At the r2SCAN+U level, Ba3Ti2VO9 (space group C2/m, no. 12) shows a computed minimum direct energy gap of 1.02 eV.

According to HSE06, RbLiMnCl4 (space group P21/m, no. 11) has a computed minimum direct energy gap of 5.70 eV.

At the GW (G0W0@r2SCAN) level, Ag2MgGeS4 (space group I-4, no. 82) shows a computed minimum direct energy gap of 2.64 eV, a renormalisation factor Z at the valence-band maximum of 0.76, a quasiparticle renormalization factor Z at the CBM of 0.80, a computed E_gap with SO coupling of 2.63 eV and a computed E_g^dir (with SOC) of 2.63 eV.

At the HSE06 level, Ce3CuGeS7 (space group P63, no. 173) shows a computed minimum direct energy gap of 2.86 eV.

According to r2SCAN+rVV10, ScBr2Cl (space group C2/m, no. 12) has a computed minimum direct energy gap of 3.20 eV.

According to HSE06, NpBr4 (space group P2/c, no. 13) has a computed minimum direct energy gap of 2.36 eV.

At the r2SCAN level, Fr2KZrOF5 (space group I4mm, no. 107) shows a computed minimum direct energy gap of 5.38 eV, a computed E_gap with SO coupling of 5.32 eV and a computed E_g^dir (with SOC) of 5.35 eV.

At the r2SCAN level, kasolite (PbUSiO6·H2O) shows a computed minimum direct energy gap of 2.05 eV and a computed E_gap with SO coupling of 1.86 eV.

According to HSE06, GeTeSe (space group P1, no. 1) has a computed minimum direct energy gap of 0.97 eV, a computed E_gap with SO coupling of 0.76 eV and a computed E_g^dir (with SOC) of 0.88 eV.

At the r2SCAN level, SrGeOS (space group Pbcm, no. 57) shows a computed minimum direct energy gap of 2.70 eV.

According to HSE06, In2SnO5 (space group Pnma, no. 62) has a computed minimum direct energy gap of 2.65 eV, a computed E_gap with SO coupling of 2.51 eV and a computed E_g^dir (with SOC) of 2.65 eV.

According to HSE06, BaPdO2 (space group Cmcm) has a computed minimum direct energy gap of 3.75 eV and a computed E_gap with SO coupling of 3.39 eV.

At the HSE06 level, Li2CdO2 (space group P-3m1, no. 164) shows a computed minimum direct energy gap of 3.91 eV and a computed E_gap with SO coupling of 3.61 eV.

At the HSE06 level, Sr(OH)Cl (space group P63mc, no. 186) shows a computed minimum direct energy gap of 6.59 eV and a computed E_gap with SO coupling of 6.57 eV.

At the HSE06 level, TlMoO2F3 (space group Imma) shows a computed minimum direct energy gap of 4.49 eV, a computed E_gap with SO coupling of 4.31 eV and a computed E_g^dir (with SOC) of 4.45 eV.

According to HSE06, CsVOBr4 (space group C2, no. 5) has a computed minimum direct energy gap of 1.86 eV and a computed E_gap with SO coupling of 1.84 eV.